First-principles data

interstitial O near the interface of amorphous Al2O3 on amorphous SiO2 (4.7 Å into the amorphous Al2O3 from interface 1, bonded to 2 Al + 1 O at charge +1, bonded to 3 Al at charge -2) was studied in HSE06 (remark: one site in one model; shallow levels aren't counted; includes a wider rearrangement of the stack; the defect moves or rebonds away from this site; its depth differs with its charge), where its stable defect charge at E$_{F}$ − E$_{V}$ = 0, with E$_{V}$ that of a-Al$_{2}$O$_{3}$ equals 1 e and its q at E$_{F}$ = E$_{CBM}$ of amorphous Al$_{2}$O$_{3}$ equals -2 e.